Calculated properties

Compound & Space group & Functional & Result \\
\hline
VMo2S4 & No. 15 & r2SCAN shifted to the HSE06 gap & refractive index (589 nm, 7° from c) 4.01; principal refractive index at 589 nm (axis close to the bc-plane normal) 4.39; refractive index for 589 nm light polarised parallel to the b-axis 4.56 \\
LiWO3 & No. 12 & r2SCAN+U shifted to the HSE06 gap & refractive index (589 nm, 42° from c) 2.03; refractive index at 589 nm for light polarized at 21° to a 2.48; refractive index for 589 nm light polarised parallel to the b-axis 2.96 \\
MgIn2Te4 & R-3m & r2SCAN+rVV10 shifted to the HSE06 gap & ordinary index no at 589 nm (E ⊥ c) 3.02; c-axis refractive index at 589 nm 3.62 \\
Tl4TeBr2 & I-42d & r2SCAN+rVV10 shifted to the HSE06 gap & ordinary index no at 589 nm (E ⊥ c) 3.44; c-axis refractive index at 589 nm 3.34 \\
BaRuTaO6 & P312 & r2SCAN shifted to the HSE06 gap & ordinary index no at 589 nm (E ⊥ c) 2.29; c-axis refractive index at 589 nm 2.08 \\
C16H12Cl2O4 & No. 2 & r2SCAN+rVV10 shifted to the HSE06 gap & refractive index (589 nm, 49° from c) 1.67; refractive index at 589 nm for light polarized at 30° to a 1.85; refractive index at 589 nm for light polarized at 45° to b 1.92 \\
MnAl2Br2Cl6 & C2/m & r2SCAN+U+rVV10 shifted to the HSE06 gap & refractive index for 589 nm light polarised parallel to the b-axis 1.69; real part of the refractive index for E ∥ a at 589 nm 1.74; refractive index at 589 nm normal to the ab plane 1.77 \\
In2HfBr6 & No. 148 & r2SCAN+rVV10 shifted to the HSE06 gap & ordinary index no at 589 nm (E ⊥ c) 2.35; c-axis refractive index at 589 nm 2.27 \\
LiCe2N3 & Immm & r2SCAN shifted to the HSE06 gap & real part of the refractive index for E ∥ a at 589 nm 3.26; refractive index for 589 nm light polarised parallel to the b-axis 3.22; c-axis refractive index at 589 nm 3.13 \\
PbBi4Te7 & No. 164 & r2SCAN+rVV10 shifted to the HSE06 gap & ordinary index no at 589 nm (E ⊥ c) 7.18; c-axis refractive index at 589 nm 8.21 \\
Rb3Rh2IrSe6 & C2/m & r2SCAN shifted to the HSE06 gap & refractive index at 589 nm normal to the ab plane 3.06; refractive index for 589 nm light polarised parallel to the b-axis 4.35; real part of the refractive index for E ∥ a at 589 nm 4.38 \\
C12H24N2O6S2V & No. 1 & r2SCAN+rVV10 shifted to the HSE06 gap & refractive index at 589 nm for light polarized at 56° to a 1.62; refractive index at 589 nm for light polarized at 40° to b 1.70; refractive index at 589 nm for light polarized at 37° to a 1.73 \\
K3LaNd2Te6 & No. 12 & r2SCAN+rVV10 shifted to the HSE06 gap & refractive index at 589 nm normal to the ab plane 2.60; refractive index for 589 nm light polarised parallel to the b-axis 2.91; real part of the refractive index for E ∥ a at 589 nm 2.91 \\
RbKOs2O8 & No. 119 & r2SCAN shifted to the HSE06 gap & ordinary index no at 589 nm (E ⊥ c) 1.26; c-axis refractive index at 589 nm 1.59 \\
K3AgMn2Br8 & No. 164 & r2SCAN+U+rVV10 shifted to the HSE06 gap & ordinary index no at 589 nm (E ⊥ c) 1.79; c-axis refractive index at 589 nm 1.83 \\
lead uranate & No. 57 & r2SCAN shifted to the HSE06 gap with spin–orbit coupling & real part of the refractive index for E ∥ a at 589 nm 2.37; refractive index for 589 nm light polarised parallel to the b-axis 2.33; c-axis refractive index at 589 nm 2.27 \\